DFT (r2SCAN) predicts that a Gd3Si5/Si(110) stack has an interface energy per unit area of 0.973 J m-2.

DFT (r2SCAN) predicts that the (100) surface of La2Ti2SiO9 in C2/m has a surface energy of 1.14 J m-2.